Calculated properties

[optB86b-vdW] ordered SnS0.5Se0.5 (space group P4/nmm): calculated electronic band gap = 0.6 eV
[HSE06@PBE] MgZnSn2O6 (space group R3), at 4 GPa: calculated electronic band gap = 3.9 eV
[rev-vdW-DF2] NiFeBr4 (space group C2/m), same cell size and shape as FeNiCl4: calculated electronic band gap = 0.0 eV
[HSE06@PBE] Be2MgN2 (space group P-3m1): calculated electronic band gap = 5.4 eV
[HSE06@PBE] ordered ZnS0.5Se0.5 (space group Cm): calculated electronic band gap = 2.7 eV
[r2SCAN] ZrGe2SiO8 (space group P3m1): calculated electronic band gap = 4.0 eV
[PBE+D3] ZnSiO3 (space group R32), -3% uniaxial strain along [0001]: calculated electronic band gap = 3.3 eV
[PBEsol] Ir2WTi (space group P4/mmm): calculated electronic band gap = 0.0 eV
[PBEsol] AuLiO (space group Fddd), under 15 GPa: calculated electronic band gap = 0.0 eV
[LDA] Zr3O (space group R32), -2% [11-20] uniaxial strain: calculated electronic band gap = 0.0 eV
[PBEsol] ordered SnS0.5Te0.5, ultrathin sheet: calculated electronic band gap = 0.6 eV
[LDA] TaTiO4 (space group P-421m): calculated electronic band gap = 0.0 eV
[LAK] InAl3N4 (space group P3m1), -3.6% uniaxial strain along [0001]: calculated electronic band gap = 2.4 eV
[SCAN] Rb2Te (space group P63/mmc), at 4.5 GPa: calculated electronic band gap = 2.7 eV [experiment: Rb2Te (phase not stated) at ambient pressure: band gap = 3.3 eV]
[r2SCAN+D3(BJ)+SOC] AlSb (space group Cmcm), -3% uniaxial strain along [010]: calculated electronic band gap = 0.0 eV [experiment: unstrained AlSb (sphalerite, F-43m): band gap = 1.6 eV (298 K)]
[PBE0@PBE] monoclinic WZnO4, +2% [010] uniaxial strain: calculated electronic band gap = 5.3 eV
[r2SCAN] SrGeTeS6 (space group P312): calculated electronic band gap = 0.4 eV
[rev-vdW-DF2] SnZnTe2 (space group Pmn21): calculated electronic band gap = 0.3 eV
[HSE06@PBE] Y2O3 (space group R-3c), same cell size and shape as In2O3: calculated electronic band gap = 6.4 eV [experiment: unstrained Y2O3 (Ia-3): band gap = 5.6 eV (approximate value)]
[LAK] ordered LiTa0.5Nb0.5O3 (space group R-3): calculated electronic band gap = 3.5 eV
[WC] AlB2-type HfB2, +1.5% [0001] uniaxial strain: calculated electronic band gap = 0.0 eV [experiment: unstrained HfB2 (P6/mmm): band gap = 0 eV (a metal, no gap)]
[PBEsol] ordered Hg0.5Zn0.5Se (space group P3m1), ε = +2.4% along [1-100], all other strain components zero: calculated electronic band gap = 0.0 eV
[r2SCAN+rVV10] ordered In0.5Ga0.5S0.25Se0.75 (space group P3m1): calculated electronic band gap = 1.0 eV
[AM05] ordered SrHf0.5Zr0.5O3 (space group P4/mmm): calculated electronic band gap = 3.4 eV